Simulation summary

monoclinic ZrO2 (P21/c), pair made of a F-on-O substitution and a F interstitial, charge -1, spin 1/2, on the O site with 3 Zr at a mean 2.09 Å, about C1 symmetry, nucleus: Zr with 6 O at 2.03 to 2.30 Å and 1 F at 2.34 Å, 3.42 Å from the atom with the most spin
functional: HSE06
remark: not checked against measurements
quadrupole coupling eQVzz/h of ⁹¹Zr: -43.1 MHz
field-gradient asymmetry η: 0.78